A neutral C interstitial defect in AuCu14Zn (Amm2) (pure-element reservoirs, 48-atom supercell) was studied in PBEsol, where its ΔE_f equals 2.36 eV.

A neutral Li-site vacancy in LiCuAl2Se4 (I-42m) (pure-element reservoirs, 32-atom supercell) was studied in vdW-DF2 (remark: doubtful: it includes the strain energy of another functional's geometry), where its ΔE_f equals 2.16 eV.

A neutral Cu interstitial in Pt2S3Se (P3m1) (36-atom cell, from the pure elements) was studied in r2SCAN+SOC (remark: doubtful: it includes the strain energy of another functional's geometry), where its ΔE_f equals 1.30 eV.

A neutral Sn vacancy (7-fold site) in Ni3Sn7 (Im-3m) (40-atom cell, Sn-rich) was studied in r2SCAN+rVV10 (remark: doubtful), where its ΔE_f equals -0.24 eV.

A neutral In-site vacancy (next to 4 Sb and 2 Te) in In2SbTe (P4/mmm) (pure-element reservoirs, 32-atom supercell) was studied in PBEsol (remark: doubtful), where its ΔE_f equals 1.04 eV.

Within r²SCAN, a neutral Li-on-Rh antisite in Li2CuRhO4 (P2/m) (32-atom cell, from the pure elements) is found to have a ΔE_f of -0.72 eV.

A neutral Y-site vacancy in CaY2Cu6 (P6/mmm) (pure-element reservoirs, 27-atom supercell) was studied in PET-MAD-S 1.6 (machine-learned potential), where its ΔE_f equals 3.50 eV.

A neutral Te-site vacancy (site 1 of 4) in Ge8SSe3Te4 (Pm) (pure-element reservoirs, 32-atom supercell) was studied in SevenNet-l3i5 (machine-learned potential) (remark: doubtful: it includes the strain energy of another functional's geometry), where its ΔE_f equals 1.62 eV.

Within r2SCAN+D3(BJ), a neutral As-site vacancy (next to 3 Al and 1 In) in In4Al3P4As3 (P1) (pure-element reservoirs, 28-atom supercell) (remark: doubtful: it includes the strain energy of another functional's geometry) is found to have a ΔE_f of 4.29 eV.

Within PET-MAD-S 1.6+D3(BJ) (machine-learned potential), a neutral S-on-Hg antisite in HgS (P42/mnm) (32-atom cell, Hg-rich) is found to have a ΔE_f of 2.43 eV.

Within r2SCAN+SOC, a neutral Te-site vacancy (site 2 of 2) in Hf3PtS4Te4 (P2/m) (pure-element reservoirs, 24-atom supercell) (remark: doubtful: it includes the strain energy of another functional's geometry) is found to have a ΔE_f of 2.64 eV.

A neutral Se-site vacancy (site 3 of 3) in Mo2Se3Te (R3m) (pure-element reservoirs, 24-atom supercell) was studied in SOGGA11 (remark: doubtful: it includes the strain energy of another functional's geometry), where its ΔE_f equals 2.67 eV.

A neutral Au-on-Sn antisite defect in AgAuSn (F-43m) (pure-element reservoirs, 24-atom supercell) was studied in mBEEF (remark: doubtful: it includes the strain energy of another functional's geometry), where its ΔE_f equals 1.04 eV.

A neutral N vacancy in Zr6N2O (Pnnm) (36-atom cell, from the pure elements) was studied in PBEsol, where its ΔE_f equals 3.94 eV.

Within SCAN, a neutral Ge-on-V antisite (site 3 of 4) in V6WGe (Amm2) (32-atom cell, from the pure elements) (remark: doubtful: it includes the strain energy of another functional's geometry) is found to have a ΔE_f of 0.25 eV.

A neutral Sc-site vacancy (site 3 of 4) in Sc4HfTiO10 (Cm) (pure-element reservoirs, 48-atom supercell) was studied in r2SCAN+D3(BJ), where its ΔE_f equals 15.23 eV.